Crystal & Symmetry & Case & Functional & Remark & Result \\
\hline
wurtzite AlN & - & antimony substituting for nitrogen, charge +3, spin 3/2, about C3v symmetry, nucleus: N with 4 Al at 1.87 to 1.93 Å, 2.93 Å from the atom with the most spin, mean of 3 alike & HSE06 & the ground state is unsure & ¹⁴N isotropic hyperfine coupling constant 6.45 MHz; ¹⁴N anisotropic hyperfine constant b (A∥ = a + 2b) 2.40 MHz; ¹⁴N NQCC -0.49 MHz; electric field gradient asymmetry parameter 0.75; integrated spin magnetization in the atom's Voronoi volume 0.138 electrons; local s-channel spin population (PAW-sphere projection) 0.008 electrons \\
wurtzite GaN & - & iron substituting for gallium paired with scandium substituting for gallium, charge 0, spin 5/2, about C1 symmetry, nucleus: N with 3 Ga at 1.94 to 1.95 Å and 1 Fe at 1.97 Å, 1.97 Å from the atom with the most spin, mean of 2 alike & r2SCAN on HSE06 geometries & in a test radical the isotropic part was over 25% off the all-electron value & ¹⁴N isotropic hyperfine coupling constant 6.16 MHz; ¹⁴N anisotropic hyperfine constant b (A∥ = a + 2b) 1.00 MHz \\
c-BN & - & manganese substituting for boron, charge 0, spin 2, about D2d symmetry, nucleus: N with 3 B at 1.50 to 1.54 Å and 1 Mn at 1.81 Å, 1.81 Å from the atom with the most spin, mean of 4 alike & r2SCAN on HSE06 geometries & the ground state is unsure; in a test radical the isotropic part was over 25% off the all-electron value & ¹⁴N isotropic hyperfine coupling constant 0.17 MHz; ¹⁴N anisotropic hyperfine constant b (A∥ = a + 2b) 0.90 MHz \\
rutile SnO2 & P42/mnm & N on O's site next to N on O's site, charge +1, spin 1/2, about C1 symmetry, nucleus: N with 1 N at 1.42 Å and 2 Sn at 2.09 to 2.13 Å, part of the defect and with the most spin & HSE06 & this charge is never the stable one & ¹⁴N isotropic hyperfine coupling constant 33.9 MHz; ¹⁴N anisotropic hyperfine constant b (A∥ = a + 2b) 34.1 MHz; ¹⁴N NQCC -4.31 MHz; electric field gradient asymmetry parameter 0.45; integrated spin magnetization in the atom's Voronoi volume 0.671 electrons; local s-channel spin population (PAW-sphere projection) 0.020 electrons \\
Si₂N₂O & Cmc2₁ & aluminum substituting for silicon paired with aluminum substituting for silicon, charge +1, spin 3/2, about C1 symmetry, nucleus: N with 2 Si at 1.77 to 1.78 Å and 1 Al at 1.89 Å, 2.91 Å from the atom with the most spin & HSE06 & - & ¹⁴N isotropic hyperfine coupling constant 7.69 MHz; ¹⁴N anisotropic hyperfine constant b (A∥ = a + 2b) 11.8 MHz; ¹⁴N NQCC 4.52 MHz; electric field gradient asymmetry parameter 0.33; integrated spin magnetization in the atom's Voronoi volume 0.751 electrons; local s-channel spin population (PAW-sphere projection) 0.018 electrons \\
rocksalt MgO & - & nitrogen substituting for oxygen paired with a magnesium vacancy defect, charge -1, spin 1, about C2v symmetry, nucleus: N with 5 Mg at 2.19 to 2.24 Å, part of the defect and with the most spin & PBEsol on HSE06 geometries & - & ¹⁴N isotropic hyperfine coupling constant 14.2 MHz; ¹⁴N anisotropic hyperfine constant b (A∥ = a + 2b) -17.0 MHz; ¹⁴N NQCC -6.30 MHz; integrated spin magnetization in the atom's Voronoi volume 1.441 electrons \\
beta-Si3N4 & P63/m & Rh on Si's site, charge -2, spin 3/2, about Cs symmetry, nucleus: N with 3 Si at 1.74 to 1.76 Å, 2.95 Å from the atom with the most spin & DD-PBE0 on HSE06 geometries & - & ¹⁴N isotropic hyperfine coupling constant 3.52 MHz; ¹⁴N anisotropic hyperfine constant b (A∥ = a + 2b) 0.79 MHz; ¹⁴N NQCC -2.30 MHz; integrated spin magnetization in the atom's Voronoi volume 0.044 electrons \\
rutile GeO₂ & P4₂/mnm & nitrogen substituting for oxygen paired with nitrogen substituting for oxygen, charge +1, spin 1/2, about C1 symmetry, nucleus: N with 1 N at 1.44 Å and 2 Ge at 1.92 to 1.93 Å, part of the defect and with the most spin & HSE06 & this charge is never the stable one & ¹⁴N isotropic hyperfine coupling constant 38.7 MHz; ¹⁴N anisotropic hyperfine constant b (A∥ = a + 2b) 37.4 MHz; ¹⁴N NQCC -4.50 MHz; electric field gradient asymmetry parameter 0.44; integrated spin magnetization in the atom's Voronoi volume 0.709 electrons; local s-channel spin population (PAW-sphere projection) 0.023 electrons \\